First-principles data

Crystal & Space group & System & Functional & Result \\
\hline
hexagonal yttrium scandate & P6$_3$/mmc & +3% biaxial strain in (0001), no Poisson relaxation & DFT-PBE & ⟨d$_{NN}$⟩ 2.151 Å; shortest Y–neighbor distance in the first coordination shell 2.356 Å; maximum first-shell bond length around yttrium 2.356 Å \\
NiSi2 & Fm-3m & +1.8% shear strain between [001] and [110] & DFT-PBEsol & ⟨d$_{NN}$⟩ 2.324 Å; shortest Si–neighbor distance in the first coordination shell 2.324 Å; maximum first-shell bond length around silicon 2.344 Å \\
Pt3SSe5 & R3 & +3% biaxial strain in the (0001) plane, other dimensions held & PBE+D3(BJ) & ⟨d$_{NN}$⟩ 2.509 Å; shortest Pt–neighbor distance in the first coordination shell 2.456 Å; maximum first-shell bond length around platinum 2.561 Å \\
BiGaO3 & I4/mcm & on the lattice of BiAlO3 & DFT (r2SCAN) & ⟨d$_{NN}$⟩ 2.009 Å; average Ga-site bond length (6 nearest neighbors) 1.917 Å \\
monoclinic ordered W$_{0.5}$Mo$_{0.5}$O$_3$ & Pc & shear strain of +3.6% between the [001] and [010] directions & DFT (r2SCAN) & ⟨d$_{NN}$⟩ 1.787 Å; shortest O–neighbor distance in the first coordination shell 1.723 Å; maximum first-shell bond length around oxygen 1.919 Å \\
hexagonal Zr$_3$Si$_3$N$_8$ & P-6 & +1.6% biaxial strain in (0001), no Poisson relaxation & DFT-PBE & ⟨d$_{NN}$⟩ 1.861 Å; shortest Zr–neighbor distance in the first coordination shell 2.023 Å; maximum first-shell bond length around zirconium 2.143 Å \\
orthorhombic NbW$_3$S$_8$ & Pmm2 & same cell size and shape as NbW$_3$Se$_8$ & r2SCAN+rVV10 & ⟨d$_{NN}$⟩ 2.446 Å; average S-site bond length (3 nearest neighbors) 2.457 Å \\
GaAlN2 & R3m & on the lattice of InAlN2 & DFT-PBE & ⟨d$_{NN}$⟩ 2.029 Å; average Ga-site bond length (4 nearest neighbors) 2.076 Å \\
orthorhombic PtCo$_3$Si$_4$ & Amm2 & shear strain of +2.25% between the [100] and [001] directions & DFT-PBEsol & ⟨d$_{NN}$⟩ 2.332 Å; shortest Si–neighbor distance in the first coordination shell 2.298 Å; maximum first-shell bond length around silicon 2.830 Å \\
trigonal CdZn$_2$O$_3$ & P3m1 & same cell size and shape as MgZn$_2$O$_3$ & DFT (LDA) & ⟨d$_{NN}$⟩ 1.912 Å; average Cd-site bond length (4 nearest neighbors) 2.078 Å \\
Sn3ZnO4 & Pmm2 & +3% biaxial strain in the (001) plane, other dimensions held & PBE+D3(BJ) & ⟨d$_{NN}$⟩ 2.145 Å; shortest O–neighbor distance in the first coordination shell 2.029 Å; maximum first-shell bond length around oxygen 2.298 Å \\
monoclinic FeCoNi$_2$ & Cm & +3% biaxial strain in (001), no Poisson relaxation & DFT (LDA) & ⟨d$_{NN}$⟩ 2.458 Å; shortest Fe–neighbor distance in the first coordination shell 2.467 Å; maximum first-shell bond length around iron 2.514 Å \\
monoclinic ordered SnGe$_{0.5}$Si$_{1.5}$N$_4$ & Pm & -3% biaxial strain in (001), no Poisson relaxation & DFT-PBEsol & ⟨d$_{NN}$⟩ 1.769 Å; shortest Ge–neighbor distance in the first coordination shell 1.805 Å; maximum first-shell bond length around germanium 1.838 Å \\
monoclinic AlIn$_2$Ga$_3$As$_6$ & Cm & shear strain of +3.6% between the [001] and [010] directions & DFT-PBEsol & ⟨d$_{NN}$⟩ 2.472 Å; shortest As–neighbor distance in the first coordination shell 2.415 Å; maximum first-shell bond length around arsenic 2.618 Å \\
NbC & Fm-3m & on the lattice of HfC & DFT-PBE & ⟨d$_{NN}$⟩ 2.326 Å; average Nb-site bond length (6 nearest neighbors) 2.326 Å \\
cubic ordered Mg$_{0.75}$Cd$_{0.25}$O & Pm-3m & +2% biaxial strain in (001), no Poisson relaxation & DFT-PBEsol & ⟨d$_{NN}$⟩ 2.198 Å; shortest Cd–neighbor distance in the first coordination shell 2.198 Å; maximum first-shell bond length around cadmium 2.242 Å \\
monoclinic lanthanum tantalate & - & +1.5% uniaxial deformation along [100], cell otherwise fixed & DFT-PBEsol & ⟨d$_{NN}$⟩ 2.036 Å; shortest O–neighbor distance in the first coordination shell 1.931 Å; maximum first-shell bond length around oxygen 2.036 Å \\
TiW & Pm-3m & +2.4% uniaxial strain along [111], other dimensions held & DFT-PBE & ⟨d$_{NN}$⟩ 2.760 Å; shortest W–neighbor distance in the first coordination shell 2.760 Å; maximum first-shell bond length around tungsten 2.818 Å \\
Al2PAs & P-4m2 & +3.6% shear strain between [100] and [001] & DFT-PBE & ⟨d$_{NN}$⟩ 2.405 Å; shortest P–neighbor distance in the first coordination shell 2.387 Å; maximum first-shell bond length around phosphorus 2.421 Å \\
tetragonal molybdenum digermanide & - & +1% biaxial strain in (001), no Poisson relaxation & DFT-PBE & ⟨d$_{NN}$⟩ 2.697 Å; shortest Mo–neighbor distance in the first coordination shell 2.732 Å; maximum first-shell bond length around molybdenum 2.803 Å \\
SnGeSe2 & - & sheet, +3% biaxial strain in its plane & rev-vdW-DF2 & ⟨d$_{NN}$⟩ 2.630 Å; distance between the outermost atomic planes 8.340 Å; shortest Sn–neighbor distance in the first coordination shell 2.745 Å; maximum first-shell bond length around tin 2.828 Å \\
aluminum iodide & - & 2D sheet, strained +1% along both in-plane axes & DFT (r2SCAN) & ⟨d$_{NN}$⟩ 2.772 Å; distance between the outermost atomic planes 3.171 Å; shortest I–neighbor distance in the first coordination shell 2.772 Å; maximum first-shell bond length around iodine 2.772 Å \\
hcp thulium & P6$_3$/mmc & +3% biaxial strain in (0001), no Poisson relaxation & DFT (LDA) & ⟨d$_{NN}$⟩ 3.457 Å; shortest Tm–neighbor distance in the first coordination shell 3.457 Å; maximum first-shell bond length around thulium 3.511 Å \\
hexagonal Sc$_3$Ru$_2$ & P6$_3$/m & same cell size and shape as Lu$_3$Ru$_2$ & DFT (r2SCAN) & ⟨d$_{NN}$⟩ 2.753 Å; average Sc-site bond length (13 nearest neighbors) 3.259 Å \\
W2S3Se & - & sheet, on the lattice of Re2S3Se & DFT-PBEsol & ⟨d$_{NN}$⟩ 2.399 Å; distance between the outermost atomic planes 3.300 Å; average W-site bond length (10 nearest neighbors) 2.701 Å \\
cubic Y$_3$SiN$_4$Br & P-43m & shear strain of +3% between the [110] and [001] directions & DFT-PBE & ⟨d$_{NN}$⟩ 2.109 Å; shortest Br–neighbor distance in the first coordination shell 2.615 Å; maximum first-shell bond length around bromine 2.742 Å \\
Li2Cd2NAs & R3m & on the lattice of Li2Cd2NP & DFT-PBEsol & ⟨d$_{NN}$⟩ 2.299 Å; average As-site bond length (8 nearest neighbors) 2.591 Å \\
monoclinic Pt$_4$Ni$_4$Pd$_3$Si$_5$ & Pm & shear strain of +1.5% between the [010] and [001] directions & DFT-PBEsol & ⟨d$_{NN}$⟩ 2.337 Å; shortest Pd–neighbor distance in the first coordination shell 2.374 Å; maximum first-shell bond length around palladium 2.982 Å \\
TiZrO4 & R-3m & on the lattice of HfZrO4 & DFT-PBEsol & ⟨d$_{NN}$⟩ 2.148 Å; average Ti-site bond length (8 nearest neighbors) 2.151 Å \\
BiInSe2Te & - & sheet & DFT-PBEsol & ⟨d$_{NN}$⟩ 2.832 Å; distance between the outermost atomic planes 6.949 Å; unit-cell edge length a 4.117 Å; average In-site bond length (6 nearest neighbors) 2.893 Å \\
ZrTiSi2 & Cmmm & on the lattice of NbTiSi2 & DFT-PBE & ⟨d$_{NN}$⟩ 2.559 Å; average Zr-site bond length (12 nearest neighbors) 2.867 Å \\
monoclinic ordered Sn$_{0.5}$Ge$_{0.5}$Se$_{0.75}$Te$_{0.25}$ & Pm & shear strain of +2.25% between the [010] and [001] directions & rev-vdW-DF2 & ⟨d$_{NN}$⟩ 2.686 Å; shortest Te–neighbor distance in the first coordination shell 2.770 Å; maximum first-shell bond length around tellurium 2.958 Å \\